DFT (PBEsol) run on barium strontium titanium oxide (BaSrTi2O6) (space group Pmm2, orthorhombic) (remark: without LO-TO splitting) finished: highest-frequency Γ mode without LO–TO splitting = 717 1/cm
DFT (PBEsol) run on calcium aluminum oxide (Ca6Al2O) (space group Fm-3m, cubic) (remark: without LO-TO splitting) finished: highest-frequency Γ mode without LO–TO splitting = 306 1/cm
PET-MAD-S 1.6+D3(BJ) (machine-learned potential) run on RbCuF6 (space group R-3) (remark: without LO-TO splitting) finished: highest-frequency Γ mode without LO–TO splitting = 672 1/cm
r²SCAN+D3(BJ) run on C10Cl8 (space group P2_1/c, monoclinic) (remark: without LO-TO splitting) finished: highest-frequency Γ mode without LO–TO splitting = 1542 1/cm
MACE-MPA-0 (machine-learned potential) run on CaPbTe2 (space group P4/mmm) (remark: without LO-TO splitting) finished: highest-frequency Γ mode without LO–TO splitting = 122 1/cm
PET-OMat-S (machine-learned potential) run on palladium lead antimonide (Pd7PbSb2) (space group Fmmm, orthorhombic) (remark: without LO-TO splitting) finished: highest-frequency Γ mode without LO–TO splitting = 191 1/cm
PET-OMat-S (machine-learned potential) run on niobium mercury aluminum carbide (Nb4HgAlC2) (space group P-6m2, hexagonal) (remark: without LO-TO splitting) finished: highest-frequency Γ mode without LO–TO splitting = 636 1/cm
r2SCAN meta-GGA run on Sr3Hg2P4 (space group C2/m) (remark: without LO-TO splitting) finished: highest-frequency Γ mode without LO–TO splitting = 415 1/cm
HSE06 hybrid DFT run on intermetallic Sr4Zn3Ga (space group Pmm2, orthorhombic) (remark: without LO-TO splitting) finished: highest-frequency Γ mode without LO–TO splitting = 184 1/cm
PET-MAD-S 1.6 (machine-learned potential) run on intermetallic YCu4Al2 (space group I4/mmm, tetragonal) (remark: without LO-TO splitting) finished: highest-frequency Γ mode without LO–TO splitting = 488 1/cm
HSE06 hybrid DFT run on intermetallic Ti5Cd3 (space group Cmmm, orthorhombic) (remark: without LO-TO splitting) finished: highest-frequency Γ mode without LO–TO splitting = 250 1/cm
BEEF-vdW run on intermetallic BaZn2Bi2 (space group P-3m1, trigonal) (remark: without LO-TO splitting) finished: highest-frequency Γ mode without LO–TO splitting = 122 1/cm
PET-MAD-S 1.6 (machine-learned potential) run on strontium gallium fluoride (SrGaF5) (space group Immm, orthorhombic) (remark: without LO-TO splitting) finished: highest-frequency Γ mode without LO–TO splitting = 575 1/cm
MACE-MPA-0 (machine-learned potential) run on calcium tin nitride (CaSnN2) (space group P4/nmm, tetragonal) (remark: without LO-TO splitting) finished: highest-frequency Γ mode without LO–TO splitting = 610 1/cm
PET-OMat-S (machine-learned potential) run on intermetallic Ir12FeCo2 (space group I4/m, tetragonal) (remark: without LO-TO splitting) finished: highest-frequency Γ mode without LO–TO splitting = 226 1/cm
PET-OMat-S (machine-learned potential) run on hafnium nickel silicide (Hf2NiSi2) (space group C2/m, monoclinic) (remark: without LO-TO splitting) finished: highest-frequency Γ mode without LO–TO splitting = 427 1/cm